Simulation summary

bare Pd(111) slab, surface Pd atom (bonded to H and 9 Pd; level with the adsorbate-free surface's top heavy atom; one of 8 alike) beside reacted Si2H6 (split into 2 × SiH (on Pd) and 4 × H (on Pd)), 0.95 nm⁻² coverage by RPBE ΔSCF on r²SCAN+rVV10 geometries (remark: its lab check passed, but had no case like this; other products may be lower) → binding energy of the Pd 3d5/2 photoemission line (zero at the Fermi level, calibrated using one measured line) 335.08 eV, palladium 3d5/2 core-electron binding energy shift (ΔCEBE) from the same level in the substrate -0.01 eV